DFT results

| crystal | space group | theory | result |
|---|---|---|---|
| Ca7Ni4Si13 | P4/m | DFT-r2SCAN | worst-axis resistivity scaling figure of merit ρ_0 × λ 56.6 ×10⁻¹⁶ Ω m² |
| LaAuN | P4/nmm | DFT-r2SCAN | worst-axis resistivity scaling figure of merit ρ_0 × λ 26.3 ×10⁻¹⁶ Ω m² |
| Cs2CrSe3 | Cmcm | r2SCAN+rVV10 | worst-axis resistivity scaling figure of merit ρ_0 × λ 328 ×10⁻¹⁶ Ω m²; degree of spin polarization of the current 100 % |
| BaCaPdAu | R3m | DFT-r2SCAN | worst-axis resistivity scaling figure of merit ρ_0 × λ 24.2 ×10⁻¹⁶ Ω m² |
| Sr3Pt7Al2 | R-3m | DFT-r2SCAN | worst-axis resistivity scaling figure of merit ρ_0 × λ 26.8 ×10⁻¹⁶ Ω m² |
| Ba2Pd4GaAs3 | P-4m2 | DFT-r2SCAN | worst-axis resistivity scaling figure of merit ρ_0 × λ 42.1 ×10⁻¹⁶ Ω m² |
| Y2IrCuC | P4/mmm | DFT-r2SCAN | worst-axis resistivity scaling figure of merit ρ_0 × λ 21.6 ×10⁻¹⁶ Ω m² |
| Sc4MgAg | P4/mmm | DFT-r2SCAN | worst-axis resistivity scaling figure of merit ρ_0 × λ 26.5 ×10⁻¹⁶ Ω m²; degree of spin polarization of the current -31 % |
| BaPd6Al12 | R-3m | DFT-r2SCAN | worst-axis resistivity scaling figure of merit ρ_0 × λ 52.2 ×10⁻¹⁶ Ω m² |
| Co4Ni5 | I4/mmm | DFT-r2SCAN | worst-axis resistivity scaling figure of merit ρ_0 × λ 7.54 ×10⁻¹⁶ Ω m²; degree of spin polarization of the current 66 % |
| LaPd6Si6 | Ibam | DFT-r2SCAN | worst-axis resistivity scaling figure of merit ρ_0 × λ 38.6 ×10⁻¹⁶ Ω m² |
| SmCdGa | P-62m | DFT-r2SCAN | worst-axis resistivity scaling figure of merit ρ_0 × λ 160 ×10⁻¹⁶ Ω m² |
| TiNbSnN | P-6m2 | DFT-r2SCAN | worst-axis resistivity scaling figure of merit ρ_0 × λ 26.7 ×10⁻¹⁶ Ω m² |
| Y4Mg3Pt2 | P2/m | DFT-r2SCAN | worst-axis resistivity scaling figure of merit ρ_0 × λ 30.3 ×10⁻¹⁶ Ω m² |
| Sc8NSe3S3 | R-3m | DFT-r2SCAN | worst-axis resistivity scaling figure of merit ρ_0 × λ 69.0 ×10⁻¹⁶ Ω m² |
| Mg5Pt6Ga | Immm | DFT-r2SCAN | worst-axis resistivity scaling figure of merit ρ_0 × λ 20.5 ×10⁻¹⁶ Ω m² |
| La2MnRh3Ge4 | P-4m2 | DFT-r2SCAN | worst-axis resistivity scaling figure of merit ρ_0 × λ 66.9 ×10⁻¹⁶ Ω m² |
| Ti3NbIn2 | P4/mmm | DFT-r2SCAN | worst-axis resistivity scaling figure of merit ρ_0 × λ 107 ×10⁻¹⁶ Ω m² |
| Y3AgGa3 | C2/m | DFT-r2SCAN | worst-axis resistivity scaling figure of merit ρ_0 × λ 46.7 ×10⁻¹⁶ Ω m² |
| Ta2Ru3 | I4/mmm | DFT-r2SCAN | worst-axis resistivity scaling figure of merit ρ_0 × λ 38.0 ×10⁻¹⁶ Ω m²; degree of spin polarization of the current -6 % |
| Sr8MgPd2 | C2/m | DFT-r2SCAN | worst-axis resistivity scaling figure of merit ρ_0 × λ 36.9 ×10⁻¹⁶ Ω m² |
| Pd3Ag4 | C2/m | DFT-r2SCAN | worst-axis resistivity scaling figure of merit ρ_0 × λ 13.8 ×10⁻¹⁶ Ω m² |
| NbPd4Cu2 | P1 | DFT-r2SCAN | worst-axis resistivity scaling figure of merit ρ_0 × λ 43.1 ×10⁻¹⁶ Ω m² |
| La2Y2Mg | C2/m | DFT-r2SCAN | worst-axis resistivity scaling figure of merit ρ_0 × λ 25.8 ×10⁻¹⁶ Ω m² |
| Ca2Ga2Ge | C2/m | DFT-r2SCAN | worst-axis resistivity scaling figure of merit ρ_0 × λ 74.4 ×10⁻¹⁶ Ω m² |
| ThIrGa | P-62m | DFT-r2SCAN | worst-axis resistivity scaling figure of merit ρ_0 × λ 23.0 ×10⁻¹⁶ Ω m² |
| Sc5In | Cm | DFT-r2SCAN | worst-axis resistivity scaling figure of merit ρ_0 × λ 105 ×10⁻¹⁶ Ω m² |
| Zr2TiPd3 | Imma | DFT-r2SCAN | worst-axis resistivity scaling figure of merit ρ_0 × λ 24.4 ×10⁻¹⁶ Ω m² |
| La3Pd7Ga4 | C2/m | DFT-r2SCAN | worst-axis resistivity scaling figure of merit ρ_0 × λ 32.2 ×10⁻¹⁶ Ω m² |
| BaAlSi | P63/mmc | DFT-r2SCAN | worst-axis resistivity scaling figure of merit ρ_0 × λ 54.9 ×10⁻¹⁶ Ω m² |
| Ba2Au5Ga2 | P4/mmm | DFT-r2SCAN | worst-axis resistivity scaling figure of merit ρ_0 × λ 18.2 ×10⁻¹⁶ Ω m² |
| CaLaNi4Ge2 | P-6m2 | DFT-r2SCAN | worst-axis resistivity scaling figure of merit ρ_0 × λ 53.0 ×10⁻¹⁶ Ω m² |